formula & symmetry & case & functional & lattice strain Δd/d$_0$ of the (11-20) planes [%] \\
\hline
hexagonal ordered W$_{0.5}$Mo$_{0.5}$Co$_3$ & P-6m2 & ε$_{biax}$ = +0.8% in the (11-20) plane & DFT-PBE & -0.544 \\